Calculated properties

Crystal & Space group & Case & Functional & E$_{surf}$ [J/m²] \\
\hline
Y3Pt & Pnma & (021) surface & r2SCAN & 1.12 \\
A15 triniobium germanide(221) & - & - & r2SCAN & 2.07 \\
Ti$_{3}$S$_{4}$(20$\bar{1}$) & C2/m & - & r2SCAN & 0.42 \\
MgTi$_{4}$Co$_{5}$(0001) & R$\bar{3}$m & - & PBEsol & 1.77 \\
CsNaZn$_{3}$O$_{4}$(201) & Cm & - & r2SCAN & 0.52 \\
ZrNiZn$_{4}$(211) & Pmma & spin polarization neglected & r2SCAN & 1.49 \\
Zr$_{5}$Pt$_{3}$(0001) & P6$_{3}$/mcm & - & r2SCAN & 1.66 \\
Zn$_{2}$CrN$_{3}$(110) & Cmc2$_{1}$ & - & r2SCAN & 1.59 \\